Calculated properties

## Ti5VCN5 (space group P3m1)
GFN1-xTB (tight binding) results
mean atomic volume: 8.9 Å^3/atom

## monoclinic In$_{2}$Al$_{4}$AsPSb$_{4}$ (space group No. 8)
r²SCAN results
enthalpy of formation: -0.28 eV atom⁻¹